Simulation summary

At the r2SCAN level, ScHfGa2 (P4/mmm) shows an ε<sub>2</sub> at 0.5 eV excluding the intraband (Drude) term of 27, an ε<sub>2</sub> at 0.75 eV excluding the intraband (Drude) term of 23, an ε<sub>2</sub> at 1 eV excluding the intraband (Drude) term of 22, an ε<sub>2</sub> at 1.25 eV excluding the intraband (Drude) term of 19, an ε<sub>2</sub> at 1.5 eV excluding the intraband (Drude) term of 15 and an ε<sub>2</sub> at 2 eV excluding the intraband (Drude) term of 18.
According to r2SCAN+rVV10, tetragonal Ca<sub>2</sub>BiSb<sub>2</sub> (P4/mbm) has an ε<sub>2</sub> at 3 eV excluding the intraband (Drude) term of 8.8 and an ε<sub>2</sub> at 5 eV excluding the intraband (Drude) term of 7.2.
At the r2SCAN level, hexagonal LiV<sub>2</sub>B<sub>6</sub> (P6/mmm) shows an ε<sub>2</sub> at 0.5 eV excluding the intraband (Drude) term of 52, an ε<sub>2</sub> at 0.75 eV excluding the intraband (Drude) term of 40, an ε<sub>2</sub> at 1 eV excluding the intraband (Drude) term of 32, an ε<sub>2</sub> at 1.25 eV excluding the intraband (Drude) term of 38, an ε<sub>2</sub> at 1.5 eV excluding the intraband (Drude) term of 34 and an ε<sub>2</sub> at 2 eV excluding the intraband (Drude) term of 25.
At the r2SCAN level, Sc5Rh4Pt (P4/mmm) shows an ε<sub>2</sub> at 0.5 eV excluding the intraband (Drude) term of 83, an ε<sub>2</sub> at 0.75 eV excluding the intraband (Drude) term of 48, an ε<sub>2</sub> at 1 eV excluding the intraband (Drude) term of 32, an ε<sub>2</sub> at 1.25 eV excluding the intraband (Drude) term of 21, an ε<sub>2</sub> at 1.5 eV excluding the intraband (Drude) term of 16 and an ε<sub>2</sub> at 2 eV excluding the intraband (Drude) term of 9.2.
At the r2SCAN level, cubic ScIrGa<sub>3</sub> (Pm-3m) shows an ε<sub>2</sub> at 0.5 eV excluding the intraband (Drude) term of 65, an ε<sub>2</sub> at 0.75 eV excluding the intraband (Drude) term of 44, an ε<sub>2</sub> at 1 eV excluding the intraband (Drude) term of 27, an ε<sub>2</sub> at 1.25 eV excluding the intraband (Drude) term of 23, an ε<sub>2</sub> at 1.5 eV excluding the intraband (Drude) term of 21 and an ε<sub>2</sub> at 2 eV excluding the intraband (Drude) term of 18.
According to r2SCAN, tetragonal CaNiRh<sub>2</sub>B (P4/mmm) has an ε<sub>2</sub> at 3 eV excluding the intraband (Drude) term of 9.7 and an ε<sub>2</sub> at 5 eV excluding the intraband (Drude) term of 4.4.
At the r2SCAN level, orthorhombic SrIrGa<sub>2</sub> (Pmmn) shows an ε<sub>2</sub> at 0.5 eV excluding the intraband (Drude) term of 42, an ε<sub>2</sub> at 0.75 eV excluding the intraband (Drude) term of 42, an ε<sub>2</sub> at 1 eV excluding the intraband (Drude) term of 37, an ε<sub>2</sub> at 1.25 eV excluding the intraband (Drude) term of 26, an ε<sub>2</sub> at 1.5 eV excluding the intraband (Drude) term of 20 and an ε<sub>2</sub> at 2 eV excluding the intraband (Drude) term of 12.
According to r2SCAN, WCoP8 (P-31c) has an ε<sub>2</sub> at 0.5 eV excluding the intraband (Drude) term of 8.2, an ε<sub>2</sub> at 0.75 eV excluding the intraband (Drude) term of 13, an ε<sub>2</sub> at 1 eV excluding the intraband (Drude) term of 13, an ε<sub>2</sub> at 1.25 eV excluding the intraband (Drude) term of 14, an ε<sub>2</sub> at 1.5 eV excluding the intraband (Drude) term of 13 and an ε<sub>2</sub> at 2 eV excluding the intraband (Drude) term of 20.
At the r2SCAN+rVV10 level, orthorhombic BaGaN (Pmma) shows an ε<sub>2</sub> at 0.5 eV excluding the intraband (Drude) term of 17, an ε<sub>2</sub> at 0.75 eV excluding the intraband (Drude) term of 12, an ε<sub>2</sub> at 1 eV excluding the intraband (Drude) term of 8.3, an ε<sub>2</sub> at 1.25 eV excluding the intraband (Drude) term of 5.8, an ε<sub>2</sub> at 1.5 eV excluding the intraband (Drude) term of 4.6 and an ε<sub>2</sub> at 2 eV excluding the intraband (Drude) term of 4.7.
According to r2SCAN+rVV10, tetragonal Ba<sub>2</sub>Pt<sub>3</sub>AgSb<sub>4</sub> (P-4m2) has an ε<sub>2</sub> at 3 eV excluding the intraband (Drude) term of 10 and an ε<sub>2</sub> at 5 eV excluding the intraband (Drude) term of 7.2.
According to r2SCAN, orthorhombic YAg<sub>3</sub>Al<sub>2</sub> (Cmmm) has an ε<sub>2</sub> at 3 eV excluding the intraband (Drude) term of 14 and an ε<sub>2</sub> at 5 eV excluding the intraband (Drude) term of 6.4.
At the r2SCAN level, tetragonal AgAl<sub>8</sub> (I4/mmm) shows an ε<sub>2</sub> at 0.5 eV excluding the intraband (Drude) term of 217, an ε<sub>2</sub> at 0.75 eV excluding the intraband (Drude) term of 144, an ε<sub>2</sub> at 1 eV excluding the intraband (Drude) term of 61, an ε<sub>2</sub> at 1.25 eV excluding the intraband (Drude) term of 33, an ε<sub>2</sub> at 1.5 eV excluding the intraband (Drude) term of 26 and an ε<sub>2</sub> at 2 eV excluding the intraband (Drude) term of 28.